Computed values

Crystal & Symmetry & Case & Theory & Remark & Result \\
\hline
β-silicon nitride & - & iridium interstitial, total magnetic moment 1 μB for q = +2 and 2 μB for q = +1 & DD-r2SCAN & such values missed their lab check & PL FWHM (0 K, electron capture, initial charge +2) 0.65 eV \\
zinc-blende SiGe & - & boron–vacancy complex (B_{Si}–V_{Ge}), ordered alloy, total magnetic moment 0 μB for q = -1 and 1 μB for q = -2 & HISS & the same atoms are lower as another defect; the spin is unsure; a lower electronic state was found; the pair isn't bound at some charges; such values missed their lab check & emission bandwidth at 0 K for hole capture by a center of charge -2 0.03 eV \\
diamond cubic silicon & Fd-3m, no. 227 & tantalum interstitial, total magnetic moment 2 μB for q = +1 and 1 μB for q = 0 & HSE & the spin is unsure; such values missed their lab check & PL FWHM (0 K, electron capture, initial charge +1) 0.10 eV; emission bandwidth at 0 K for hole capture by a center of charge 0 0.10 eV \\
HZO & Pc, no. 7 & substitutional tungsten impurity at the hafnium site, total magnetic moment 0 μB for q = +2 and 1 μB for q = +1 & r²SCAN & the host also self-traps holes; such values missed their lab check & emission bandwidth at 0 K for hole capture by a center of charge +1 0.50 eV \\
4H-silicon carbide & - & substitutional beryllium impurity at the carbon site, at the k site of the C sublattice, magnetization 0 μB (charge state +2) and 1 μB (charge state +1), metastable geometry in charge state +1 & HSE & it has rearranged away from the named sites; one charge is never the lowest (negative U); such values missed their lab check & PL FWHM (0 K, electron capture, initial charge +2) 0.37 eV; emission bandwidth at 0 K for hole capture by a center of charge +1 0.39 eV \\
baddeleyite-type hafnium oxide & - & substitutional palladium impurity at the hafnium site, total magnetic moment 1 μB for q = -1 and 0 μB for q = -2, metastable configuration at q = -1 & DD-r2SCAN & a lower electronic state was found; such values missed their lab check & PL FWHM (0 K, electron capture, initial charge -1) 0.54 eV \\
monoclinic zirconia & - & substitutional indium impurity at the zirconium site, total magnetic moment 2 μB for q = +1 and 1 μB for q = 0 & HISS & the same atoms are lower as another defect; such values missed their lab check & PL FWHM (0 K, electron capture, initial charge +1) 0.56 eV \\
alpha-quartz SiO2 & P3221 & Pd on Si's site, net spin 1 μB at charge -1 and 0 μB at charge -2, in a metastable form at charge -1 & r²SCAN & a lower state was found; such values missed their lab check & PL FWHM (0 K, electron capture, initial charge -1) 0.55 eV; emission bandwidth at 0 K for hole capture by a center of charge -2 0.56 eV \\
alpha-gallium nitride & - & substitutional sodium impurity at the gallium site, total magnetic moment 2 μB for q = 0 and 1 μB for q = -1 & HISS & such values missed their lab check & PL FWHM (0 K, electron capture, initial charge 0) 0.44 eV; emission bandwidth at 0 K for hole capture by a center of charge -1 0.41 eV \\
bixbyite indium oxide & - & vacancy–hydrogen complex (V_{O}–H_{i}), total magnetic moment 0 μB for q = +3 and 1 μB for q = +2 & DD-r2SCAN & one charge is never the lowest (negative U); the pair isn't bound at some charges; the host also self-traps holes; such values missed their lab check & emission bandwidth at 0 K for hole capture by a center of charge +2 0.41 eV \\
w-aluminum nitride & - & nitrogen antisite on the aluminum site, total magnetic moment 2 μB for q = -2 and 1 μB for q = -3, metastable configuration at q = -3 & HISS & such values missed their lab check & emission bandwidth at 0 K for hole capture by a center of charge -3 0.66 eV \\
diamond-cubic Ge & Fd-3m & Ru on Ge's site, net spin 0 μB at charge 0 and 1 μB at charge -1 & HSE & such values missed their lab check & emission bandwidth at 0 K for hole capture by a center of charge -1 0.08 eV \\
alpha-alumina & R-3c, no. 167 & carbon interstitial, total magnetic moment 1 μB for q = -1 and 0 μB for q = -2 & HISS & such values missed their lab check & PL FWHM (0 K, electron capture, initial charge -1) 0.70 eV; emission bandwidth at 0 K for hole capture by a center of charge -2 0.68 eV \\
IGZO & P2/m, no. 10 & tin–vacancy complex (Sn_{In}–V_{O}), ordered-cation model, In site coordinated by 6 O at 2.19 Å on average and O site by 3 In and 1 Zn at 2.12 Å on average, total magnetization 1 μB (q = +2) and 0 μB (q = +1) & DD-r2SCAN & one charge is never the lowest (negative U); the pair isn't bound at some charges; such values missed their lab check & PL FWHM (0 K, electron capture, initial charge +2) 0.40 eV; emission bandwidth at 0 K for hole capture by a center of charge +1 0.46 eV \\
beta-gallium oxide & C2/m, no. 12 & oxygen vacancy, O site type: 3 × Ga at mean 1.91 Å, spin polarization 1 μB at q = +1 and 0 μB at q = 0, metastable minimum used for q = 0 & DD-r2SCAN & one charge is never the lowest (negative U); such values missed their lab check & PL FWHM (0 K, electron capture, initial charge +1) 0.47 eV \\
hafnium silicate & I4_1/amd, no. 141 & silicon vacancy, total magnetic moment 1 μB for q = -3 and 0 μB for q = -4, metastable configuration at q = -3 & DD-r2SCAN & one charge is never the lowest (negative U); an unsure charge correction; such values missed their lab check & PL FWHM (0 K, electron capture, initial charge -3) 0.60 eV \\